Calculated properties

formula & symmetry & theory & energy of mixing from Cs2PdTe2 and Rb2PdTe2 in the Immm structure [meV/atom] \\
\hline
CsRb₃Pd₂Te₄ & C2 & vdW-DF-C09 & 2.892 \\